Relaxed structures from a DFT study of Mo substituting for Co at the coincidence interface of Si-terminated CoSi2(111) with N-terminated WC-type TaN(0001)

They can include metastable forms and reference structures, such as a clean host or a free molecule. Learned potentials proposed many of the starting structures, and made any amorphous part.

A periodic cell (Co34MoN48Si70Ta36), relaxed in r2SCAN with the first 45 atoms held:
189
Lattice="9.3964 3.255 0 -7.5171 6.51 0 -0.7754 0.2275 25.0582" pbc="T T T"
Ta 1.243 6.477 20.294
Ta -1.62 7.061 20.345
Ta -4.402 7.584 20.32
Ta 0.317 9.251 20.282
Ta 0.34 1.654 20.4
Ta -2.516 2.176 20.389
Ta 5.021 3.206 20.403
Ta 2.19 3.766 20.399
Ta -0.641 4.386 20.411
Ta -3.502 4.877 20.402
Ta -6.312 5.417 20.385
Ta 4.037 5.917 20.4
N -1.221 1.073 21.616
N 5.325 4.849 21.649
N 1.466 8.096 21.562
N -2.223 3.815 21.657
N -5.101 4.271 21.656
N -0.349 6.086 21.668
N -5.903 7.038 21.727
N -1.121 8.677 21.718
N 3.455 2.626 21.77
N 0.604 3.313 21.799
N 2.375 5.402 21.755
N -3.159 6.54 21.75
Si 0.085 7.573 22.545
Si -4.241 7.507 22.83
Si 1.646 4.193 22.98
Si -0.588 0.895 23.198
Si -2.207 4.074 23.346
Si 5.314 4.475 23.313
Si 3.679 7.435 23.266
Co -2.213 6.383 23.612
Co -6.064 6.495 23.664
Co 6.92 2.899 23.793
Co 3.489 3.047 23.754
Co 1.75 6.306 23.801
Co -0.223 3.015 23.899
Co -4.011 3.235 24.411
Si -0.274 5.268 24.539
Si -4.089 5.486 24.519
Si 1.522 8.485 24.531
Si -2.158 1.924 24.7
Si 1.625 2.029 24.684
Si 3.479 5.184 24.723
Si -2.314 8.387 24.719
Si -5.242 5.992 0.985
Si -1.41 5.957 0.978
Si 2.316 5.96 1.032
Si 0.388 9.175 1.045
Si 0.454 2.69 1.109
Si 4.185 2.712 1.087
Si 6.03 5.825 1.436
Co -3.334 4.815 1.669
Co 0.424 4.869 1.773
Co 2.293 8.124 1.755
Co -1.427 1.55 1.889
Co 2.331 1.583 1.86
Co 4.125 4.821 1.926
Co -1.492 8.068 1.865
Si 0.453 0.482 2.623
Si 2.252 3.739 2.64
Si -1.435 3.767 2.592
Si -3.352 6.944 2.624
Si 0.417 7.011 2.588
Si 4.132 7.033 2.615
Si 6.047 3.682 2.658
Si -3.378 4.746 4.063
Si 0.383 4.76 4.107
Si 2.265 8.008 4.094
Si -1.488 1.462 4.176
Si 2.271 1.483 4.154
Si 4.116 4.739 4.194
Si -1.512 7.975 4.153
Co 0.4 0.372 4.921
Co 5.994 3.635 4.911
Co -1.507 3.651 4.869
Co 2.24 3.652 4.928
Co -3.388 6.867 4.916
Co 0.392 6.915 4.876
Co 4.13 6.924 4.909
Si 0.372 2.546 5.643
Si -1.488 5.801 5.644
Si 6.009 5.819 5.644
Si 4.097 2.524 5.693
Si -5.263 5.797 5.718
Si 2.24 5.816 5.678
Si 0.386 9.061 5.659
Si -1.482 3.535 7.14
Si 5.966 3.512 7.11
Si 0.366 6.863 7.146
Si 0.382 0.284 7.196
Si 2.218 3.569 7.195
Si -3.427 6.83 7.182
Si 4.068 6.801 7.192
Co 0.381 2.448 7.943
Co 4.062 2.458 8.036
Co 5.981 5.628 7.962
Co -1.484 5.713 7.973
Co 2.144 5.742 8.018
Co 0.35 9.02 7.974
Co -5.272 5.699 8.106
Si -3.357 4.553 8.413
Si -1.528 7.821 8.568
Si -1.456 1.438 8.723
Si 3.958 4.702 8.707
Si 2.21 1.371 8.794
Si 0.347 4.56 8.818
Si 2.178 7.875 8.791
Mo 5.905 3.469 9.71
Si 0.363 2.328 10.169
Si -1.487 5.694 10.229
Si 2.102 5.668 10.335
Si 5.928 5.888 10.258
Si 0.463 9.026 10.258
Si 3.794 2.454 10.438
Si -5.604 5.786 10.359
Co -3.559 4.847 10.53
Co 4.042 4.787 10.986
Co -1.484 1.471 11.113
Co 0.303 4.239 11.226
Co 1.94 7.805 11.189
Co 2.006 1.292 11.324
Si -1.869 3.699 11.626
Si 0.108 6.587 11.635
Si -3.436 6.793 11.581
Si 4.095 7.013 11.651
Si 6.036 3.621 12.139
Si -7.469 6.599 12.24
Si 2.337 3.927 12.251
N -1.195 1.096 13.119
N -6.036 7.131 13.144
N 0.714 3.425 13.22
N 5.348 4.815 13.216
N -0.258 6.119 13.238
N -3.151 6.595 13.244
N 1.637 8.28 13.171
N -1.259 8.806 13.229
N 3.34 2.849 13.323
N -2.184 3.847 13.288
N -5.016 4.304 13.268
N 2.501 5.369 13.353
Ta 0.307 1.73 14.538
Ta -2.489 2.202 14.534
Ta -0.612 4.414 14.519
Ta -3.448 4.923 14.527
Ta -6.224 5.46 14.546
Ta 1.298 6.582 14.531
Ta -1.575 7.127 14.506
Ta -4.43 7.647 14.525
Ta 0.316 9.265 14.544
Ta 4.966 3.264 14.609
Ta 4.092 5.961 14.564
Ta 2.173 3.842 14.727
N -1.254 1.127 16.018
N -2.196 3.829 16.007
N -5.008 4.355 16.021
N 5.328 4.899 16.047
N -0.308 6.014 15.995
N -3.143 6.545 15.995
N -5.965 7.097 16.02
N 1.577 8.178 16.011
N -1.256 8.71 16.021
N 3.433 2.725 16.087
N 0.592 3.297 16.071
N 2.517 5.469 16.079
Ta 1.245 6.537 17.441
Ta -1.578 7.071 17.434
Ta 0.31 9.251 17.434
Ta 0.3 1.655 17.468
Ta -2.512 2.198 17.466
Ta 5.008 3.272 17.485
Ta 2.18 3.816 17.516
Ta -0.647 4.369 17.466
Ta -3.456 4.899 17.457
Ta -6.268 5.445 17.451
Ta 4.073 5.985 17.484
Ta -4.397 7.605 17.452
N 1.559 8.149 18.847
N -1.251 1.118 18.885
N 3.444 2.715 18.911
N 0.607 3.28 18.925
N -2.209 3.823 18.918
N -5.037 4.345 18.912
N 5.32 4.881 18.922
N 2.499 5.424 18.899
N -0.338 5.989 18.869
N -3.152 6.508 18.88
N -5.975 7.058 18.894
N -1.262 8.684 18.871

A slab (Co34MoN48Si70Ta36), relaxed in r2SCAN with the first 45 atoms held:
189
Lattice="9.3964 3.255 0 -7.5171 6.51 0 0 0 36.38" pbc="T T F"
Ta 7.834 2.741 13.385
Ta 1.243 6.477 13.397
Ta -1.62 7.061 13.447
Ta -4.402 7.584 13.423
Ta 0.34 1.654 13.502
Ta 5.021 3.206 13.506
Ta 2.19 3.766 13.502
Ta -0.641 4.386 13.514
Ta -3.502 4.877 13.504
Ta 6.88 5.431 13.491
Ta 4.037 5.917 13.502
Ta 3.084 8.672 13.487
N -1.221 1.073 14.719
N 1.466 8.096 14.665
N -2.223 3.815 14.759
N 5.325 4.849 14.752
N -0.349 6.086 14.77
N -5.903 7.038 14.83
N 4.295 7.526 14.759
N -1.121 8.677 14.821
N 3.455 2.626 14.873
N 0.604 3.313 14.901
N 2.375 5.402 14.858
N -3.159 6.54 14.853
Si 0.085 7.573 15.648
Si -4.241 7.507 15.932
Si 1.646 4.193 16.083
Si -0.588 0.895 16.301
Si -2.207 4.074 16.448
Si 5.314 4.475 16.415
Si 3.679 7.435 16.369
Co -2.213 6.383 16.715
Co -6.064 6.495 16.767
Co 6.92 2.899 16.895
Co 3.489 3.047 16.857
Co 1.75 6.306 16.904
Co -0.223 3.015 17.001
Co 5.385 6.49 17.513
Si -0.274 5.268 17.642
Si -4.089 5.486 17.621
Si 1.522 8.485 17.634
Si -2.158 1.924 17.802
Si 5.203 1.877 17.822
Si 1.625 2.029 17.787
Si 3.479 5.184 17.825
Mo 3.745 4.336 5.499
N 3.425 2.695 6.326
N 5.322 4.884 6.331
N 2.48 5.428 6.323
N 1.55 0.558 6.487
N 6.213 2.194 6.489
N 0.647 3.268 6.505
N -2.226 3.788 6.497
N 8.105 4.341 6.488
N -0.315 5.955 6.482
N -3.154 6.523 6.486
N 4.359 7.55 6.503
N 1.557 8.119 6.476
Ta 0.292 1.634 7.546
Ta 7.806 2.704 7.523
Ta -1.582 7.053 7.529
Ta 3.121 8.674 7.54
Ta 3.115 1.093 7.603
Ta -0.643 4.329 7.551
Ta -3.475 4.878 7.553
Ta 6.858 5.419 7.615
Ta 1.249 6.493 7.593
Ta 4.998 3.247 7.696
Ta 2.17 3.79 7.698
Ta 4.057 5.968 7.7
N 1.553 0.538 9.129
N 6.243 2.166 9.137
N -2.21 3.788 9.141
N 8.124 4.355 9.131
N -0.329 5.963 9.121
N -3.163 6.501 9.129
N 1.545 8.128 9.114
N 3.429 2.714 9.153
N 0.609 3.255 9.156
N 5.303 4.875 9.16
N 2.496 5.412 9.152
N 4.367 7.586 9.154
Ta 7.817 2.715 10.528
Ta 1.233 6.504 10.539
Ta -1.588 7.043 10.54
Ta 3.112 8.675 10.55
Ta 0.296 1.627 10.562
Ta 4.998 3.249 10.583
Ta 2.174 3.789 10.586
Ta -0.649 4.338 10.568
Ta -3.466 4.873 10.568
Ta 6.876 5.428 10.576
Ta 4.057 5.961 10.592
Ta -4.405 7.584 10.552
N 1.55 8.131 11.948
N 1.539 0.534 11.997
N -1.254 1.104 11.986
N 3.439 2.706 12.01
N 0.608 3.265 12.022
N -2.214 3.808 12.025
N 5.313 4.867 12.028
N 2.49 5.402 12
N -0.342 5.97 11.974
N -3.157 6.495 11.987
N 4.35 7.587 12.018
N -1.264 8.671 11.975
Si 7.143 2.969 19.211
Si -5.999 6.288 19.153
Si -2.168 6.252 19.151
Si 1.559 6.269 19.194
Si -0.304 3.006 19.266
Si 3.429 3.011 19.251
Si 5.278 6.149 19.615
Co -4.084 5.134 19.864
Co 1.533 8.437 19.931
Co 1.576 1.893 20.03
Co 5.277 1.871 20.041
Co -0.325 5.186 19.956
Co 3.377 5.136 20.093
Co 7.211 5.129 20.056
Si -0.299 0.812 20.789
Si 5.302 4.01 20.848
Si -2.177 4.093 20.786
Si 1.506 4.06 20.811
Si -4.097 7.285 20.794
Si -0.329 7.335 20.781
Si 3.385 7.362 20.781
Si 1.548 1.894 22.335
Si 5.307 1.882 22.349
Si -4.095 5.15 22.262
Si -0.335 5.159 22.302
Si 1.543 8.415 22.285
Si 3.413 5.143 22.374
Si 7.18 5.141 22.36
Co -0.334 0.805 23.077
Co -2.224 4.074 23.073
Co 1.53 4.062 23.1
Co 5.296 4.058 23.118
Co -4.093 7.3 23.085
Co -0.315 7.319 23.081
Co 3.423 7.335 23.066
Si -0.35 2.978 23.848
Si -5.977 6.235 23.846
Si -2.204 6.235 23.837
Si 3.414 2.962 23.866
Si 7.186 2.972 23.853
Si 1.55 6.237 23.858
Si 5.299 6.242 23.854
Si -0.337 0.804 25.382
Si 5.304 4.047 25.394
Si -2.229 4.052 25.387
Si 1.531 4.061 25.383
Si -4.095 7.33 25.395
Si -0.316 7.307 25.392
Si 3.43 7.325 25.364
Co -0.339 2.973 26.148
Co -5.973 6.23 26.146
Co -2.211 6.23 26.134
Co 3.41 2.995 26.18
Co 7.184 2.97 26.153
Co 1.574 6.224 26.173
Co 5.286 6.211 26.169
Si 1.536 1.878 26.928
Si 5.299 1.878 26.921
Si -4.082 5.144 26.91
Si -0.338 5.15 26.916
Si 3.426 5.142 26.934
Si 7.19 5.141 26.921
Si 1.543 8.405 26.925
Si -0.35 2.966 28.441
Si 7.193 2.961 28.445
Si -5.973 6.24 28.441
Si -2.213 6.225 28.441
Si 3.406 3.016 28.463
Si 1.59 6.218 28.455
Si 5.268 6.192 28.455
Co 1.566 1.896 29.222
Co 5.24 1.901 29.214
Co -4.077 5.078 29.202
Co -0.285 5.186 29.21
Co 7.152 5.157 29.216
Co 1.543 8.366 29.22
Si -2.147 4.087 29.845
Si -4.104 7.237 29.848
Si -0.34 0.801 29.861
Si 1.434 3.994 29.873
Si 5.403 3.989 29.868
Si -0.395 7.355 29.851
Si 3.429 7.435 29.866

A slab (Co34MoN48Si70Ta36), relaxed in r2SCAN with the first 45 atoms held:
189
Lattice="9.3964 3.255 0 -7.5171 6.51 0 0 0 36.38" pbc="T T F"
Ta 7.834 2.741 13.385
Ta 1.243 6.477 13.397
Ta -1.62 7.061 13.447
Ta -4.402 7.584 13.423
Ta 0.34 1.654 13.502
Ta 5.021 3.206 13.506
Ta 2.19 3.766 13.502
Ta -0.641 4.386 13.514
Ta -3.502 4.877 13.504
Ta 6.88 5.431 13.491
Ta 4.037 5.917 13.502
Ta 3.084 8.672 13.487
N -1.221 1.073 14.719
N 1.466 8.096 14.665
N -2.223 3.815 14.759
N 5.325 4.849 14.752
N -0.349 6.086 14.77
N -5.903 7.038 14.83
N 4.295 7.526 14.759
N -1.121 8.677 14.821
N 3.455 2.626 14.873
N 0.604 3.313 14.901
N 2.375 5.402 14.858
N -3.159 6.54 14.853
Si 0.085 7.573 15.648
Si -4.241 7.507 15.932
Si 1.646 4.193 16.083
Si -0.588 0.895 16.301
Si -2.207 4.074 16.448
Si 5.314 4.475 16.415
Si 3.679 7.435 16.369
Co -2.213 6.383 16.715
Co -6.064 6.495 16.767
Co 6.92 2.899 16.895
Co 3.489 3.047 16.857
Co 1.75 6.306 16.904
Co -0.223 3.015 17.001
Co 5.385 6.49 17.513
Si -0.274 5.268 17.642
Si -4.089 5.486 17.621
Si 1.522 8.485 17.634
Si -2.158 1.924 17.802
Si 5.203 1.877 17.822
Si 1.625 2.029 17.787
Si 3.479 5.184 17.825
N 1.542 0.548 6.513
N 6.242 2.172 6.504
N 3.427 2.716 6.516
N 0.609 3.262 6.521
N -2.211 3.803 6.524
N 8.124 4.349 6.513
N 5.307 4.887 6.523
N 2.492 5.427 6.514
N -0.333 5.969 6.507
N -3.156 6.51 6.512
N 4.364 7.598 6.52
N 1.545 8.142 6.5
Ta 3.112 1.078 7.578
Ta 0.295 1.626 7.587
Ta 7.812 2.709 7.565
Ta 4.995 3.249 7.584
Ta 2.177 3.792 7.588
Ta -0.644 4.336 7.591
Ta -3.465 4.875 7.592
Ta 6.874 5.423 7.594
Ta 4.058 5.961 7.593
Ta 1.237 6.503 7.567
Ta -1.587 7.045 7.571
Ta 3.113 8.674 7.578
N 1.546 0.539 9.144
N 6.243 2.166 9.133
N 3.429 2.708 9.148
N 8.127 4.347 9.145
N 2.493 5.413 9.145
N -0.334 5.957 9.137
N -3.154 6.499 9.143
N 1.551 8.132 9.128
N 0.609 3.253 9.155
N -2.212 3.794 9.157
N 5.308 4.878 9.156
N 4.368 7.585 9.152
Ta 7.815 2.714 10.536
Ta 1.236 6.502 10.54
Ta -1.587 7.046 10.549
Ta 3.113 1.078 10.553
Ta 0.297 1.63 10.57
Ta 4.996 3.251 10.568
Ta 2.177 3.79 10.571
Ta -0.647 4.336 10.576
Ta -3.468 4.873 10.576
Ta 6.873 5.427 10.578
Ta 4.056 5.958 10.577
Ta 3.114 8.674 10.558
N 1.54 0.534 12.001
N -1.255 1.105 11.991
N 6.249 2.165 11.976
N 3.439 2.707 12.006
N 0.612 3.267 12.024
N -2.214 3.808 12.03
N 5.311 4.867 12.024
N 2.49 5.401 11.996
N -0.342 5.971 11.979
N -3.158 6.495 11.992
N 4.35 7.582 12.02
N 1.55 8.13 11.952
Si -2.167 6.247 19.148
Si 7.148 2.963 19.211
Si -5.999 6.283 19.152
Si 1.559 6.265 19.195
Si -0.305 3.003 19.266
Si 3.431 3.005 19.252
Si 5.28 6.139 19.613
Co -4.085 5.122 19.858
Co 1.537 8.431 19.937
Co 1.573 1.888 20.026
Co 5.282 1.864 20.04
Co -0.328 5.182 19.959
Co 3.378 5.13 20.095
Co 7.214 5.121 20.058
Si -0.298 0.805 20.793
Si 5.302 4.003 20.848
Si -2.178 4.084 20.791
Si 1.504 4.056 20.805
Si -4.098 7.273 20.774
Si -0.325 7.329 20.791
Si 3.385 7.352 20.792
Si 1.55 1.886 22.326
Si 5.319 1.872 22.345
Si -4.094 5.13 22.254
Si -0.34 5.158 22.304
Si 1.549 8.405 22.292
Si 3.418 5.141 22.377
Si 7.186 5.139 22.36
Co -0.33 0.801 23.086
Co -2.228 4.064 23.083
Co 1.525 4.063 23.086
Co 5.31 4.055 23.114
Co -4.087 7.274 23.052
Co -0.306 7.313 23.101
Co 3.428 7.326 23.084
Si -0.346 2.979 23.844
Si 3.415 2.951 23.793
Si -5.973 6.227 23.848
Si -2.2 6.227 23.845
Si 7.192 2.969 23.863
Si 1.562 6.225 23.891
Si 5.298 6.227 23.89
Si -4.091 7.281 25.347
Si -0.333 0.811 25.387
Si 5.316 4.048 25.401
Si -2.244 4.056 25.401
Si 1.555 4.059 25.377
Si -0.297 7.293 25.41
Si 3.431 7.323 25.399
Co 3.428 2.934 26.056
Co -0.335 2.995 26.136
Co 7.206 2.965 26.17
Co -5.97 6.242 26.154
Co -2.218 6.233 26.152
Co 1.597 6.193 26.227
Co 5.269 6.194 26.225
Si 1.516 1.897 26.904
Si 5.343 1.885 26.905
Si -4.102 5.136 26.944
Si 7.194 5.145 26.933
Si -0.338 5.161 26.935
Si 1.577 8.379 26.945
Si 3.43 5.06 27.084
Si 3.438 2.797 28.221
Si -0.321 3.053 28.424
Si -5.963 6.331 28.447
Si 7.255 3 28.456
Si 5.267 6.164 28.546
Si -2.292 6.323 28.459
Si 1.579 6.182 28.552
Co -2.109 1.936 29.204
Co -4.17 5.146 29.228
Co -0.459 5.252 29.211
Co 1.627 8.41 29.22
Co 5.264 2.033 29.267
Co 1.61 2.061 29.265
Mo 3.429 4.647 29.703
Si -2.262 4.09 29.818
Si -0.348 7.403 29.843
Si -0.253 0.848 29.851
Si -4.105 7.294 29.895
Si 3.429 7.156 29.977
Si 1.116 4.11 30.156
Si 5.735 4.064 30.174

A slab (Co34MoN48Si70Ta36), relaxed in r2SCAN with the first 45 atoms held:
189
Lattice="9.3964 3.255 0 -7.5171 6.51 0 0 0 36.38" pbc="T T F"
Ta 7.834 2.741 13.385
Ta 1.243 6.477 13.397
Ta -1.62 7.061 13.447
Ta -4.402 7.584 13.423
Ta 0.34 1.654 13.502
Ta 5.021 3.206 13.506
Ta 2.19 3.766 13.502
Ta -0.641 4.386 13.514
Ta -3.502 4.877 13.504
Ta 6.88 5.431 13.491
Ta 4.037 5.917 13.502
Ta 3.084 8.672 13.487
N -1.221 1.073 14.719
N 1.466 8.096 14.665
N -2.223 3.815 14.759
N 5.325 4.849 14.752
N -0.349 6.086 14.77
N -5.903 7.038 14.83
N 4.295 7.526 14.759
N -1.121 8.677 14.821
N 3.455 2.626 14.873
N 0.604 3.313 14.901
N 2.375 5.402 14.858
N -3.159 6.54 14.853
Si 0.085 7.573 15.648
Si -4.241 7.507 15.932
Si 1.646 4.193 16.083
Si -0.588 0.895 16.301
Si -2.207 4.074 16.448
Si 5.314 4.475 16.415
Si 3.679 7.435 16.369
Co -2.213 6.383 16.715
Co -6.064 6.495 16.767
Co 6.92 2.899 16.895
Co 3.489 3.047 16.857
Co 1.75 6.306 16.904
Co -0.223 3.015 17.001
Co 5.385 6.49 17.513
Si -0.274 5.268 17.642
Si -4.089 5.486 17.621
Si 1.522 8.485 17.634
Si -2.158 1.924 17.802
Si 5.203 1.877 17.822
Si 1.625 2.029 17.787
Si 3.479 5.184 17.825
N 1.542 0.548 6.513
N 6.242 2.172 6.504
N 3.427 2.716 6.516
N 0.609 3.262 6.521
N -2.211 3.803 6.524
N 8.124 4.349 6.513
N 5.307 4.887 6.523
N 2.492 5.427 6.514
N -0.333 5.969 6.507
N -3.156 6.51 6.512
N 4.364 7.598 6.519
N 1.545 8.142 6.5
Ta 3.112 1.078 7.578
Ta 0.295 1.626 7.587
Ta 7.812 2.709 7.564
Ta 4.995 3.249 7.584
Ta 2.178 3.792 7.588
Ta -0.644 4.336 7.591
Ta -3.465 4.875 7.592
Ta 6.874 5.423 7.594
Ta 4.058 5.961 7.593
Ta 1.237 6.503 7.567
Ta -1.587 7.045 7.571
Ta 3.113 8.674 7.578
N 1.546 0.539 9.144
N 6.243 2.166 9.133
N 3.429 2.708 9.148
N 8.127 4.347 9.144
N 2.493 5.413 9.145
N -0.334 5.957 9.137
N -3.154 6.499 9.143
N 1.551 8.132 9.128
N 0.609 3.253 9.154
N -2.212 3.794 9.157
N 5.308 4.878 9.156
N 4.368 7.585 9.152
Ta 7.815 2.714 10.536
Ta 1.236 6.502 10.54
Ta -1.587 7.046 10.549
Ta 3.113 1.078 10.553
Ta 0.297 1.63 10.57
Ta 4.996 3.251 10.568
Ta 2.177 3.79 10.571
Ta -0.647 4.337 10.576
Ta -3.468 4.873 10.576
Ta 6.873 5.427 10.578
Ta 4.056 5.958 10.577
Ta 3.114 8.674 10.558
N 1.54 0.534 12.001
N -1.255 1.105 11.991
N 6.249 2.165 11.976
N 3.439 2.707 12.006
N 0.612 3.267 12.024
N -2.214 3.808 12.03
N 5.311 4.867 12.024
N 2.49 5.401 11.996
N -0.342 5.971 11.979
N -3.158 6.495 11.992
N 4.35 7.582 12.02
N 1.551 8.13 11.952
Si -2.167 6.249 19.149
Si -5.999 6.286 19.15
Si 7.144 2.966 19.212
Si 1.56 6.267 19.196
Si -0.305 3.003 19.269
Si 3.429 3.007 19.251
Si 5.275 6.141 19.614
Co -4.085 5.126 19.853
Co 1.536 8.438 19.931
Co 1.572 1.891 20.031
Co 5.278 1.868 20.039
Co -0.324 5.185 19.957
Co 3.374 5.129 20.099
Co 7.21 5.123 20.058
Si -0.301 0.811 20.794
Si -2.178 4.088 20.783
Si 1.503 4.056 20.819
Si -4.099 7.277 20.778
Si -0.328 7.335 20.777
Si 3.385 7.356 20.785
Si 5.3 4.005 20.858
Si -4.091 5.137 22.243
Si 1.546 1.895 22.331
Si 5.303 1.88 22.342
Si -0.328 5.155 22.3
Si 1.54 8.411 22.285
Si 3.412 5.144 22.38
Si 7.176 5.139 22.363
Co -0.336 0.803 23.088
Co -2.222 4.072 23.068
Co 1.535 4.06 23.117
Co 5.288 4.051 23.136
Co -4.097 7.286 23.06
Co -0.32 7.32 23.078
Co 3.429 7.334 23.073
Si -2.189 6.227 23.85
Si -0.349 2.98 23.858
Si 3.411 2.966 23.889
Si 7.185 2.972 23.863
Si -5.994 6.226 23.862
Si 1.551 6.24 23.863
Si 5.299 6.233 23.862
Si -4.089 7.298 25.283
Si -0.344 0.818 25.385
Si -2.204 4.077 25.36
Si 1.556 4.071 25.408
Si 5.286 4.067 25.423
Si -0.311 7.314 25.381
Si 3.396 7.335 25.367
Co 3.415 2.929 26.231
Co -0.356 3.003 26.167
Co 7.201 2.991 26.167
Co -2.186 6.245 26.163
Co 1.555 6.234 26.178
Co 5.295 6.229 26.183
Co -5.997 6.252 26.172
Si -4.093 5.052 26.808
Si 3.418 5.146 26.946
Si 7.178 5.15 26.948
Si 1.411 1.948 26.964
Si 5.434 1.94 26.957
Si -0.317 5.161 26.953
Si 1.538 8.408 26.953
Mo -4.093 7.246 27.802
Si -0.335 3.009 28.493
Si 7.185 3.007 28.501
Si 3.413 3.141 28.532
Si -2.06 6.226 28.537
Si 1.533 6.253 28.481
Si 5.296 6.324 28.505
Si -6.12 6.238 28.554
Co 7.143 5.194 29.244
Co 1.526 1.943 29.324
Co 5.317 1.92 29.319
Co -0.338 5.173 29.298
Co 3.45 5.221 29.27
Co 1.546 8.441 29.293
Si -0.406 0.891 29.92
Si -2.131 4.016 29.915
Si 1.541 4.132 29.942
Si 5.323 4.087 29.9
Si 3.32 7.288 29.943
Si -0.286 7.378 29.947
Si 3.421 1.401 30.355

A slab (Co35N48Si70Ta36), relaxed in r2SCAN with the first 45 atoms held:
189
Lattice="9.3964 3.255 0 -7.5171 6.51 0 0 0 36.38" pbc="T T F"
Ta 7.834 2.741 13.385
Ta 1.243 6.477 13.397
Ta -1.62 7.061 13.447
Ta -4.402 7.584 13.423
Ta 0.34 1.654 13.502
Ta 5.021 3.206 13.506
Ta 2.19 3.766 13.502
Ta -0.641 4.386 13.514
Ta -3.502 4.877 13.504
Ta 6.88 5.431 13.491
Ta 4.037 5.917 13.502
Ta 3.084 8.672 13.487
N -1.221 1.073 14.719
N 1.466 8.096 14.665
N -2.223 3.815 14.759
N 5.325 4.849 14.752
N -0.349 6.086 14.77
N -5.903 7.038 14.83
N 4.295 7.526 14.759
N -1.121 8.677 14.821
N 3.455 2.626 14.873
N 0.604 3.313 14.901
N 2.375 5.402 14.858
N -3.159 6.54 14.853
Si 0.085 7.573 15.648
Si -4.241 7.507 15.932
Si 1.646 4.193 16.083
Si -0.588 0.895 16.301
Si -2.207 4.074 16.448
Si 5.314 4.475 16.415
Si 3.679 7.435 16.369
Co -2.213 6.383 16.715
Co -6.064 6.495 16.767
Co 6.92 2.899 16.895
Co 3.489 3.047 16.857
Co 1.75 6.306 16.904
Co -0.223 3.015 17.001
Co 5.385 6.49 17.513
Si -0.274 5.268 17.642
Si -4.089 5.486 17.621
Si 1.522 8.485 17.634
Si -2.158 1.924 17.802
Si 5.203 1.877 17.822
Si 1.625 2.029 17.787
Si 3.479 5.184 17.825
N 1.542 0.548 6.513
N 6.242 2.172 6.504
N 3.427 2.716 6.516
N 0.609 3.262 6.521
N -2.211 3.803 6.524
N 8.124 4.349 6.513
N 5.307 4.887 6.523
N 2.492 5.427 6.514
N -0.333 5.969 6.507
N -3.156 6.51 6.512
N 4.364 7.598 6.52
N 1.545 8.142 6.5
Ta 3.112 1.078 7.578
Ta 0.295 1.626 7.587
Ta 7.812 2.709 7.565
Ta 4.995 3.249 7.584
Ta 2.177 3.792 7.588
Ta -0.644 4.336 7.591
Ta -3.465 4.875 7.592
Ta 6.874 5.423 7.594
Ta 4.058 5.961 7.593
Ta 1.237 6.503 7.567
Ta -1.587 7.045 7.571
Ta 3.113 8.674 7.578
N 1.546 0.539 9.144
N 6.243 2.166 9.133
N 3.429 2.708 9.148
N 8.127 4.347 9.145
N 2.493 5.413 9.145
N -0.334 5.957 9.137
N -3.154 6.499 9.143
N 1.551 8.132 9.128
N 0.609 3.253 9.154
N -2.212 3.794 9.157
N 5.308 4.878 9.156
N 4.368 7.585 9.152
Ta 7.815 2.714 10.536
Ta 1.236 6.502 10.54
Ta -1.587 7.046 10.549
Ta 3.113 1.078 10.553
Ta 0.297 1.63 10.57
Ta 4.996 3.251 10.568
Ta 2.177 3.79 10.571
Ta -0.647 4.336 10.576
Ta -3.468 4.873 10.576
Ta 6.873 5.427 10.578
Ta 4.056 5.958 10.577
Ta 3.114 8.674 10.558
N 1.54 0.534 12.001
N -1.255 1.105 11.991
N 6.249 2.165 11.976
N 3.439 2.707 12.006
N 0.612 3.267 12.024
N -2.214 3.808 12.03
N 5.311 4.867 12.024
N 2.49 5.401 11.996
N -0.342 5.971 11.979
N -3.158 6.495 11.992
N 4.35 7.582 12.02
N 1.55 8.13 11.952
Si 7.147 2.965 19.212
Si -2.166 6.247 19.15
Si -6.001 6.283 19.152
Si 1.561 6.266 19.195
Si -0.306 3.004 19.267
Si 3.428 3.007 19.252
Si 5.278 6.137 19.613
Co -4.084 5.121 19.852
Co 1.536 8.433 19.934
Co 1.568 1.89 20.029
Co 5.28 1.87 20.04
Co -0.323 5.184 19.957
Co 3.377 5.128 20.098
Co 7.213 5.12 20.059
Si -0.301 0.807 20.799
Si -2.177 4.085 20.783
Si 1.505 4.056 20.817
Si -4.1 7.273 20.758
Si -0.328 7.333 20.785
Si 3.387 7.352 20.787
Si 5.303 4.006 20.859
Si -4.091 5.14 22.243
Si 1.548 1.894 22.331
Si 5.307 1.884 22.345
Si -0.327 5.155 22.299
Si 1.539 8.404 22.288
Si 3.413 5.148 22.379
Si 7.185 5.14 22.366
Co -4.094 7.29 23.029
Co -0.326 0.796 23.095
Co -2.218 4.079 23.067
Co 1.535 4.061 23.115
Co 5.293 4.059 23.136
Co -0.326 7.317 23.092
Co 3.429 7.339 23.078
Si -0.349 2.978 23.849
Si 3.415 2.959 23.865
Si 7.188 2.974 23.857
Si -5.974 6.231 23.864
Si -2.206 6.232 23.853
Si 1.551 6.241 23.852
Si 5.304 6.24 23.863
Si -4.087 7.31 25.27
Si -0.308 0.813 25.395
Si -2.228 4.075 25.363
Si 1.554 4.06 25.404
Si 5.301 4.052 25.423
Si -0.336 7.302 25.394
Si 3.414 7.33 25.374
Co -0.367 3.006 26.144
Co 7.226 2.98 26.148
Co 3.421 2.896 26.204
Co 1.555 6.23 26.159
Co 5.291 6.218 26.181
Co -5.908 6.257 26.201
Co -2.266 6.251 26.193
Si 1.455 1.939 26.908
Si 5.398 1.928 26.904
Si -4.089 5.067 26.878
Si 3.419 5.118 26.937
Si 7.182 5.134 26.933
Si -0.335 5.161 26.931
Si 1.566 8.407 26.934
Co -4.092 7.237 27.731
Si -0.332 2.971 28.456
Si 7.182 2.968 28.463
Si 3.426 3.063 28.495
Si -6.016 6.202 28.495
Si -2.156 6.184 28.482
Si 1.54 6.23 28.462
Si 5.299 6.308 28.5
Co 1.586 1.854 29.186
Co 7.145 5.148 29.23
Co 3.45 5.183 29.242
Co -2.247 8.331 29.183
Co -0.35 5.141 29.252
Co 1.567 8.427 29.251
Si 5.305 4.008 29.843
Si -0.37 0.852 29.854
Si -2.146 3.993 29.883
Si 1.553 4.066 29.868
Si -0.297 7.343 29.868
Si 3.362 7.28 29.898
Si -4.094 7.59 30.176
